scandium silver tin sulfide (ScAgSnS4) (Imma), Ag_Sn^0 defect, simulation box of 28 atoms / DFT-PBEsol / calculated energy gap between occupied and unoccupied states 0.000 eV
Ga2B5N6As (Cm), V_N^0 defect (site 5 of 6), simulation box of 42 atoms / DFT-HSE06 / calculated energy gap between occupied and unoccupied states 0.000 eV
ordered In0.75Ga0.25Sb (P-4m2), Ge_Ga defect, 1-in-4 replacement / HISS / calculated energy gap between occupied and unoccupied states 0.000 eV
Ge3Si (Pmmn), neutral Ge vacancy (next to 3 Ge and 1 Si), 32-atom cell / DFT-HSE06 / calculated energy gap between occupied and unoccupied states 0.000 eV